DFT results

| compound | space group | system | functional | result |
|---|---|---|---|---|
| Ir | Fm-3m | aluminum as a solute on the (111) face, Al adsorbed at a terrace fcc site, one atom every 8.1 Å along the step direction, unreconstructed stepped (332) surface with 12.5 Å wide terraces separated by close-packed, {111}-microfaceted B steps | PBEsol | height relative to the unrelaxed terrace 1.85 Å; d<sub>min</sub>(Al-Ir) 2.46 Å |
| Al | Fm-3m | C adatom on the (111) surface, C* in the middle of the terrace (CN = 4 to terrace Al), one adsorbate per 8.5 Å step length, non-reconstructed (332) vicinal slab, 13.1 Å terraces, close-packed B-step with a triangular microfacet | PBEsol | height relative to the unrelaxed terrace 0.57 Å; d<sub>min</sub>(C-Al) 1.89 Å |
| TiN | Fm-3m | Cl adatom on the (100) surface, unreconstructed vicinal (501) surface, steps along [010], terrace width 10.5 Å, one Cl per 8.4 Å of step length, Cl at a mid-terrace site coordinated to 1 terrace Ti | PBEsol | height over the unrelaxed terrace surface, the lower of the 2 distinct values 2.42 Å; height over the unrelaxed terrace surface, the greater of the 2 distinct values 2.45 Å; d<sub>min</sub>(Cl-Ti) 2.36 Å |
| W | Im-3m | O adatom on the (110) surface, unreconstructed vicinal (5 4 -1) surface, steps along [1-11], terrace width 11.6 Å, one O per 8.2 Å of step length, O at a mid-terrace site coordinated to 3 terrace W | PBEsol | height relative to the unrelaxed terrace 1.16 Å; d<sub>min</sub>(O-W) 2.04 Å |